Calculations on MgLa3N (Pm-3m) with DFT-r2SCAN yield a ΔE_f of -0.7 eV/atom. As measured, TiBr3 (R-3) has a formation enthalpy of -131.5 kcal/mol (BiI3 type, 298 K). Calculations on rhombohedral titanium(III) bromide (R-3, no. 148) with BEEF-vdW yield a ΔE_f of -1.4 eV/atom. Calculations on TiNiSi (P4/nmm) with MACE-MPA-0 (machine-learned potential) yield a ΔE_f of -0.8 eV/atom. Calculations on tetragonal Zn2Mg2Sr (I4/mmm, no. 139) with MS2 (remark: doubtful: it includes the strain energy of another functional's geometry) yield a ΔE_f of -0.1 eV/atom. Calculations on hexagonal InHf4B2P (P-6m2, no. 187) with DFT-HSE06 yield a ΔE_f of -0.8 eV/atom. Calculations on ZrPtS3Te (P3m1) with vdW-DF2 yield a ΔE_f of -0.8 eV/atom. With DFT (LDA), we obtain for rhombohedral ZnCd2MgSe4 (R3m, no. 160) (remark: doubtful: it includes the strain energy of another functional's geometry) a ΔE_f of -0.7 eV/atom. Calculations on tetragonal CuIr2Hf (I4/mmm, no. 139) with revTPSS (remark: doubtful: it includes the strain energy of another functional's geometry) yield a ΔE_f of -0.5 eV/atom.